crystal & symmetry & functional & remark & result \\
\hline
Ga3InSb4 & Pm, no. 6 & DFT-PBEsol & doubtful: it includes the strain energy of another functional's geometry & ΔE_f -0.09 eV per atom \\
wurtzite beryllium sulfide & - & DFT-PBE & - & V/N 14.5 Å3/atom \\